DFT results

Q: What does RPBE give for cementite (Fe3C) (space group Pnma) (+2% uniaxial strain along [001])?
A: The total magnetic moment per atom is 1.46 μB/atom.
Experiment gives unstrained Fe3C (cementite, Pnma) a saturation moment per atom of 1.2 μB (291 K, average per Fe atom at 18 C).

Task: estimate the r2SCAN result for Zn₂MnP₂O₉ (space group No. 108).
Answer: total magnetic moment per atom 0.21 μB/atom